Computed values

With r2SCAN+rVV10, we obtain for IrSbTe4 (space group P-1) a formation energy from the elements of -0.11 eV per atom.

As measured, RuO2 (cubic Pa-3) has a bulk modulus of 399 GPa. Calculations on modified-fluorite RuO2 (no spin) with r²SCAN yield a bulk modulus B0 of 312 GPa.

Calculations on Sc3CrC4 (space group P63/mmc) with r²SCAN yield a shear modulus of 101 GPa and a Young's modulus E of 253 GPa.

With r²SCAN, we obtain for CrMn2SiC (space group Cmcm) a largest atom-resolved magnetic moment of 2.56 μB, a saturation magnetic polarisation Js of 1.54 T, a Fermi-level spin polarization magnitude of 1 % and a magnetic energy difference ΔE = E_other − EFM (lowest-energy other order) of 9.6 meV per magnetic atom.